First-principles data

formula & case & functional & remark & activation enthalpy at 298 K relative to the separated reactants on the singlet surface [kJ/mol] \\
\hline
the gas-phase oxidative addition RhH(CO)3 + Cl2 → RhHCl2(CO)3 & - & r2SCAN-D4//ωB97X-D3(BJ) & the same calculation in ωB97M-V missed its lab check on activation energies; spin-contaminated & 35.5 \\
reaction Ir(C5H5)(cod) + HCOOH → Ir(HCOO)(cod) + C5H6 in the gas phase & cod: 1,5-cyclooctadiene & PBE0-D3(BJ)//ωB97X-D3(BJ) & the same calculation in ωB97M-V missed its lab check on activation energies; the saddle lies below the separated products; part of the path wasn't followed, so the barrier may be higher & 90.0 \\
gas-phase proton-transfer reaction SiHClF2 + HF → SiHF3 + HCl & - & PBE0-D3(BJ)//ωB97X-D3(BJ) & the same calculation in ωB97M-V missed its lab check on activation energies & 91.7 \\
gas-phase proton-transfer reaction SiBr3NH2 + NH3 → SiBr2(NH2)2 + HBr & - & CCSD(T)//ωB97X-D3(BJ) & the same calculation in ωB97M-V missed its lab check on activation energies; its basis overbinds saddles with such heavy atoms, so the barrier is probably too low & 18.6 \\